First-principles data

Ta4AlC3 [P63/mmc] by HSE -> electronic DOS in a window of about ±0.4 eV centered on the Fermi energy 0.266 states/eV per atom
SnIn₃Au₃ [R3̄], substitutional Si impurity at the Sn site, substituted fraction x = 1/4 by BEEF-vdW -> electronic DOS in a window of about ±0.4 eV centered on the Fermi energy 0.389 states/eV per atom
AlNi₄PdP [P4/mmm] by HISS -> electronic DOS in a window of about ±0.4 eV centered on the Fermi energy 0.127 states/eV per atom
Ga₂MnSbO₈ [Cmmm] by HISS (remark: doubtful: the cell's symmetry or starting geometry may have kept it from a lower structure) -> electronic DOS in a window of about ±0.4 eV centered on the Fermi energy 0.114 states/eV per atom, spin polarisation of the electronic states near the Fermi level 100 %
ReUB₄ [Cmmm], substitutional Hf impurity at the U site, substituted fraction x = 1/4 by HSE -> electronic DOS in a window of about ±0.4 eV centered on the Fermi energy 0.300 states/eV per atom
ordered Hf₀.₄Zr₀.₆N [I4/mmm], neutral Zr-site vacancy (site 1 of 2), 50 atoms per supercell by r²SCAN -> electronic DOS in a window of about ±0.4 eV centered on the Fermi energy 0.260 states/eV per atom
W₁₁NbTa₄ [P4̄m2], neutral W-site vacancy (site 1 of 7), 32 atoms per supercell by GGA-PBEsol -> electronic DOS in a window of about ±0.4 eV centered on the Fermi energy 0.581 states/eV per atom
Sc2Si3 [Fdd2], Lu substituting for Sc, 1 in 12 by GGA-PBEsol -> electronic DOS in a window of about ±0.4 eV centered on the Fermi energy 0.383 states/eV per atom
Ni₄Co₅Ir [P3m1], substitutional Pd impurity at the Ni site (site 2 of 4), 25% Pd doping by GGA-PBEsol (remark: doubtful) -> electronic DOS in a window of about ±0.4 eV centered on the Fermi energy 1.157 states/eV per atom, spin polarisation of the electronic states near the Fermi level -46.31 %, total magnetic moment per cell 10.78 μB
Zr2CuSi4 [Cmcm] by AM05 -> electronic DOS in a window of about ±0.4 eV centered on the Fermi energy 0.280 states/eV per atom
Cu₅Ag [P4/mmm] by HSE -> electronic DOS in a window of about ±0.4 eV centered on the Fermi energy 0.244 states/eV per atom
Al₃MoW₂N₆ [P3m1] by r²SCAN (remark: doubtful: the cell's symmetry or starting geometry may have kept it from a lower structure) -> electronic DOS in a window of about ±0.4 eV centered on the Fermi energy 0.280 states/eV per atom, spin polarisation of the electronic states near the Fermi level -26.50 %, max. atomic spin moment ms 0.333 μB
GaAgV [P4/nmm], substitutional Ta impurity at the vanadium site, substituted fraction x = 1/8 by HSE -> electronic DOS in a window of about ±0.4 eV centered on the Fermi energy 0.312 states/eV per atom
RhAsTe [P2₁/c] by GGA-PBEsol -> electronic DOS in a window of about ±0.4 eV centered on the Fermi energy 0.157 states/eV per atom, Voigt–Reuss–Hill shear modulus 68.11 GPa, Young's modulus (Voigt–Reuss–Hill average) 174.0 GPa, Poisson's ratio (Voigt–Reuss–Hill average) 0.277, vL (polycrystal) 5.132 km s⁻¹, vt (polycrystal) 2.849 km s⁻¹
CoV₈ [I4/mmm], neutral Co on the vanadium site (next to 1 Co and 13 V), 27 atoms per supercell by HSE -> electronic DOS in a window of about ±0.4 eV centered on the Fermi energy 0.677 states/eV per atom
Ti4TaV3C4 [R3m] by HSE -> electronic DOS in a window of about ±0.4 eV centered on the Fermi energy 0.535 states/eV per atom
Zn₆Ni₃FeV₂ [I4mm] by GGA-PBEsol (remark: doubtful) -> electronic DOS in a window of about ±0.4 eV centered on the Fermi energy 0.746 states/eV per atom, spin polarisation of the electronic states near the Fermi level -24.08 %, max. atomic spin moment ms 2.360 μB, alloy formation enthalpy from the P4/mmm parent compounds VNi₂Zn₃ and VFe₂Zn₃ 28.15 meV/atom
MoWTa₂S₈ [Imm2] by mBEEF -> electronic DOS in a window of about ±0.4 eV centered on the Fermi energy 0.341 states/eV per atom
Ti₃Te₅ [P1̄], substitutional P impurity at the Te site (site 4 of 5), substituted fraction x = 1/20 by HSE -> electronic DOS in a window of about ±0.4 eV centered on the Fermi energy 0.426 states/eV per atom
Pb₆AgBa [P4/mmm] by r²SCAN -> electronic DOS in a window of about ±0.4 eV centered on the Fermi energy 0.372 states/eV per atom
Al₃CuLa₃Si₂ [P31m], neutral Al-site vacancy, 27 atoms per supercell by r2SCAN+D3(BJ)-ATM -> electronic DOS in a window of about ±0.4 eV centered on the Fermi energy 0.442 states/eV per atom
Sc₃Sb₂S [P3̄m1] by GGA-PBEsol -> electronic DOS in a window of about ±0.4 eV centered on the Fermi energy 0.365 states/eV per atom
V2Cr2Al5 [Immm] by GGA-PBEsol -> electronic DOS in a window of about ±0.4 eV centered on the Fermi energy 0.867 states/eV per atom, spin polarisation of the electronic states near the Fermi level 0.72 %, highest Γ-point phonon frequency of the simulation cell 372.9 cm^-1, max. atomic spin moment ms 1.122 μB
La2Pd4Ge3Si [P-4m2], neutral La vacancy, 30-atom cell by r2SCAN+SOC -> electronic DOS in a window of about ±0.4 eV centered on the Fermi energy 0.491 states/eV per atom